HSEsol+SOC gives Sc4Ag2PdAl (R-3m) a density of states within about 0.2 eV of the Fermi level of 0.581 states/eV per atom.

WC predicts that CoNi2Al (P4/mmm) has a density of states within about 0.2 eV of the Fermi level of 1.055 states/eV per atom, a mean Fermi velocity of 2.150 10⁵ m/s, a spin polarisation near the Fermi level of -63.87 % and a largest spin moment on one atom of 1.145 μB.

HSE06 gives Y5CoPd4 (P4/mmm) a density of states within about 0.2 eV of the Fermi level of 0.481 states/eV per atom, a spin polarisation near the Fermi level of -3.33 % and a largest spin moment on one atom of 1.723 μB.

r2SCAN+SOC gives SrAg4Zn (P-6m2) (+3% biaxial strain parallel to (0001)) a density of states within about 0.2 eV of the Fermi level of 0.394 states/eV per atom, an energy relative to the unstrained cell of 10.81 meV/atom and a mean in-plane stress, positive in tension of 2.554 GPa.

optB88-vdW predicts that NbHf2TaSi4 (Pmmm) has a density of states within about 0.2 eV of the Fermi level of 0.475 states/eV per atom.

r2SCAN predicts that TaNb6 (I4/mmm) (+1.6% biaxial strain in the (001) plane) has a density of states within about 0.2 eV of the Fermi level of 1.500 states/eV per atom and a mean in-plane stress, positive in tension of 3.431 GPa.

r2SCAN gives Nb a density of states within about 0.2 eV of the Fermi level of 1.472 states/eV per atom, a mean Fermi velocity of 5.780 10⁵ m/s, a Young's modulus (Hill average) of 78.45 GPa, an elastic constant C11 of 254.7 GPa and an elastic constant C12 of 137.8 GPa. Experiment gives it a Young's modulus of 104.9 GPa (bcc, polycrystal, 298 K), a C11 of 246 GPa (bcc) and a C12 of 134.5 GPa (bcc).

GAM predicts that Na2TiN2 (P-3m1) has a density of states within about 0.2 eV of the Fermi level of 0.294 states/eV per atom, an elastic constant C11 of 169.1 GPa, an elastic constant C12 of 47.31 GPa, an elastic constant C13 of 9.90 GPa, an elastic constant C33 of 55.45 GPa and an elastic constant C44 of -0.02 GPa.

LAK predicts that TiAgAl3 (P3m1) has a density of states within about 0.2 eV of the Fermi level of 0.562 states/eV per atom.

optPBE-vdW predicts that Mg2Y3 (P4/mmm) has a density of states within about 0.2 eV of the Fermi level of 1.340 states/eV per atom.

r2SCAN predicts that MoRu5 (Cmmm) (at p = 6 GPa) has a density of states within about 0.2 eV of the Fermi level of 1.041 states/eV per atom.

r2SCAN predicts that Np (P4/nmm) (biaxially strained by +3.6% in the (001) plane, cell otherwise fixed) has a density of states within about 0.2 eV of the Fermi level of 2.445 states/eV per atom, a mean Fermi velocity of 1.856 10⁵ m/s, an energy relative to the unstrained cell of 84.52 meV/atom and a mean in-plane stress, positive in tension of 18.24 GPa.

LDA predicts that Ni3Tl2SeS (R3m) (lattice fixed to that of Pd3Tl2SeS) has a density of states within about 0.2 eV of the Fermi level of 0.870 states/eV per atom.

MGGAC gives Mn4GaIn (Cmmm) a density of states within about 0.2 eV of the Fermi level of 0.980 states/eV per atom.

r2SCAN predicts that Hf2Co6C (Fm-3m) (spins alternating (111) planes) has a density of states within about 0.2 eV of the Fermi level of 0.573 states/eV per atom and a largest spin moment on one atom of 0.464 μB.

r2SCAN gives RhAuCu4 (Pmmm) (-1.5% biaxial strain parallel to (001)) a density of states within about 0.2 eV of the Fermi level of 0.651 states/eV per atom, an energy relative to the unstrained cell of 3.095 meV/atom and a mean in-plane stress, positive in tension of -2.247 GPa.

r2SCAN gives CaRhCoP2 (I-4m2) (biaxially strained by +1.5% in the (100) plane, cell otherwise fixed) a density of states within about 0.2 eV of the Fermi level of 0.468 states/eV per atom, a spin polarisation near the Fermi level of 28.50 % and a largest spin moment on one atom of 1.036 μB.

optB88-vdW gives Cd3PbTe4 (Pm-3m) a density of states within about 0.2 eV of the Fermi level of 0.299 states/eV per atom.

AM05 predicts that Zr6WPd (I4/mmm) (lattice fixed to that of Nb6WPd) has a density of states within about 0.2 eV of the Fermi level of 1.206 states/eV per atom.

PBEsol gives Hg2PoTe (P4/mmm) (+2% uniaxial strain along [110]) a density of states within about 0.2 eV of the Fermi level of 0.580 states/eV per atom, a mean Fermi velocity of 8.226 10⁵ m/s, an energy relative to the unstrained cell of 3.275 meV/atom and a uniaxial stress, positive in tension of 1.658 GPa.

rSCAN gives V2Rh3 (I4/mmm) a density of states within about 0.2 eV of the Fermi level of 1.188 states/eV per atom.

PBEsol gives CrAu5 (Cmmm) (-3.6% uniaxial strain along [010], other dimensions held) a density of states within about 0.2 eV of the Fermi level of 0.438 states/eV per atom, a spin polarisation near the Fermi level of 3.14 %, a largest spin moment on one atom of 3.322 μB and a uniaxial stress, positive in tension of -7.548 GPa.

r2SCAN predicts that In2Sn7 (P-31m) (+0.5% biaxial strain in the (0001) plane) has a density of states within about 0.2 eV of the Fermi level of 0.427 states/eV per atom and a mean in-plane stress, positive in tension of 0.514 GPa.

rMS-RPBEl gives BaNiSnGe2 (I4mm) a density of states within about 0.2 eV of the Fermi level of 0.375 states/eV per atom.